Calculated properties

monoclinic F2H3K5 (space group C2/m) by PBEsol+D3 → mean electron mass 0.96 electron masses
HfNi2Si2 (space group I4/mmm), Ca substituting for Hf, 1 in 5 by DFT-r2SCAN → substitution energy 0.87 eV